DFT results

A neutral Ti vacancy (next to 6 N) in Ti2W4CN5 (P3m1) (48-atom cell, from the pure elements) was studied in PET-OMAD-S (machine-learned potential), where its formation energy equals 2.9 eV.
Within LDA, a neutral tellurium monovacancy in ordered InTe<sub>0.5</sub>Se<sub>0.5</sub> (#166) (28-atom cell, from the pure elements) (remark: doubtful: it includes the strain energy of another functional's geometry) is found to have a formation energy of 1.7 eV.
Within SevenNet-l3i5 (machine-learned potential), a neutral manganese-on-arsenic antisite in AsCaMn<sub>2</sub>N (#63) (30-atom cell, from the pure elements) (remark: doubtful) is found to have a formation energy of 1.9 eV.
A neutral Ir vacancy in IrPt3 (Pm-3m) (32-atom cell, Ir-rich) was studied in r2SCAN+SOC, where its formation energy equals 0.4 eV.